compound	space group	case	functional	remark	²⁵Mg NQCC [MHz]	∫(ρ↑ − ρ↓) dV over the atom's Voronoi cell [electrons]
ordered Hf0.5Zr0.5O2	Pc	Mg(Hf)–W(Hf) center, polar orthorhombic phase, Hf and Zr in alternate (001) planes, charge +1, spin 1/2, about C1 symmetry, nucleus: Mg with 6 O at 2.03 to 2.38 Å, part of the defect, 2.1 Å from the atom with the most spin	DD-PBE0 on HSE06 geometries	-	4.35	-0.004
ferroelectric orthorhombic hafnia	-	Mg(Hf)–v(O) center, charge +1, spin 1/2, on the O site with 3 Hf at a mean 2.10 Å, about C1 symmetry, nucleus: Mg with 6 O at 2.05 to 2.27 Å, part of the defect, 2.24 Å from the atom with the most spin	PBEsol on HSE06 geometries	this charge is never the stable one; the electron may be partly the host's own	-8.16	-0.003